Computed values

[Stillinger-Weber (force field)] tetragonal Hg5 Se1 Te4 (I-4): shear modulus (Hill average) = 15.12 GPa, Young's modulus (Hill average) = 40.69 GPa, elastic constant C11 = 61.60 GPa, elastic constant C12 = 33.88 GPa, elastic constant C13 = 36.47 GPa, elastic constant C33 = 59.08 GPa